Crystal, Case, Functional, Remark, Result
(101) face of alpha-cristobalite SiO2 carrying 4.9 hydroxyls per square nanometre as single silanols, "N atom (in a molecule with no bond to the surface; bonded to H and 2 Si; accepting an H bond from O) of intact adsorbed SiMe3(NHSiMe3), coverage 0.61 × 10¹⁴ cm⁻²", HSE06 ΔSCF on r²SCAN+rVV10 geometries, "its lab check passed, but had no case like this", N 1s XPS binding energy referred to the vacuum level of the surface before adsorption and calibrated to a single measured peak 403.59 eV
β-Si3N4(0001) slab terminated by 6.0 NH2 and 6.0 NH per square nanometer of surface, "surface N atom (bonded to H and Si, and to B of the adsorbate; donating an H bond to N; level with the adsorbate-free surface's top heavy atom) beside the adsorbed product of the step N-H* + BCl3 → N-BCl2* + HCl, coverage 0.67 × 10¹⁴ cm⁻²", PBEsol ΔSCF on r²SCAN+rVV10 geometries, "its lab check passed, but had no case like this; the product may have lower forms", N 1s XPS binding energy referred to the vacuum level of the surface before adsorption and calibrated to a single measured peak 402.02 eV; N 1s core-level shift with respect to the substrate line 1.47 eV
adsorbate-free Ru(0001), "N atom (in C8H20N2Si; bonded to 2 C and Si) of reacted SiH2(NEt2)2 (split into C8H20N2Si (on Ru) and 2 × H (on Ru)), coverage 0.63 × 10¹⁴ cm⁻²", RPBE ΔSCF on r²SCAN+rVV10 geometries, "its lab check passed, but had no case like this; other products may be lower", N 1s core-electron binding energy (CEBE) from EF on a scale anchored to one measured line 398.10 eV
"fluorinated α-Al2O3(0001), with 15.3 bridging F per nm²", "N atom (in NH; bonded to H, and to F and 2 Al of the surface) of reacted NH (turned into FHN (with F from the slab, on Al)), coverage 0.73 per nm²", r²SCAN ΔSCF on r²SCAN+rVV10 geometries, "its lab check passed, but had no case like this; other products may be lower", N 1s XPS binding energy referred to the vacuum level of the surface before adsorption and calibrated to a single measured peak 406.85 eV